compound & symmetry & theory & reflectance (450 nm) [%] & reflectance (550 nm) [%] & reflectance (633 nm) [%] & reflectance (650 nm) [%] \\
\hline
Pt5Pd5Hf2 & C2/m, monoclinic & DFT-r2SCAN & 56 & 56 & 57 & 58 \\
Ga2ZnPdSr2 & Ibam, orthorhombic & DFT-r2SCAN & 53 & 59 & 59 & 59 \\
CaLaPt4In2 & P-6m2 & DFT-r2SCAN & 47 & 49 & 55 & 57 \\
Sc2Y2CSb2 & I4/mmm, tetragonal & DFT-r2SCAN & 39 & 32 & 32 & 33 \\